Task: estimate the PET-OMAD-S (machine-learned potential) result for Be (P6<sub>3</sub>/mmc) ((0001) plane strained biaxially by +1.6%).
Answer: softest optical mode frequency at q = 0 (negative if unstable) 465.5 cm-1

Q: What does r2SCAN meta-GGA give for CdCu (Pm-3m) ((001)-plane biaxial strain: +1.5%, cell clamped out of plane)?
A: The softest optical mode frequency at q = 0 (negative if unstable) is 149.7 cm-1.

Task: estimate the PET-OMAD-S (machine-learned potential) result for Ga<sub>2</sub>AlLi<sub>2</sub>As (P3m1).
Answer: softest optical mode frequency at q = 0 (negative if unstable) 76.65 cm-1

Task: estimate the DFT (PBEsol) result for a two-dimensional crystal of ZnO.
Answer: softest optical mode frequency at q = 0 (negative if unstable) 109.6 cm-1

Q: What does AM05 give for Ge3Si (P3m1)?
A: The softest optical mode frequency at q = 0 (negative if unstable) is 44.63 cm-1.

Q: What does PET-MAD-S 1.6 (machine-learned potential) give for SnSi<sub>5</sub> (I-4m2)?
A: The softest optical mode frequency at q = 0 (negative if unstable) is 95.49 cm-1.

Task: estimate the r2SCAN+D3(BJ) result for W2SSeTe2 (P3m1).
Answer: softest optical mode frequency at q = 0 (negative if unstable) 22.69 cm-1

Task: estimate the PET-OMat-S (machine-learned potential) result for Zn<sub>2</sub>MgNi (P4/mmm) (cell parameters taken from NiHgZn<sub>2</sub>).
Answer: softest optical mode frequency at q = 0 (negative if unstable) 108.2 cm-1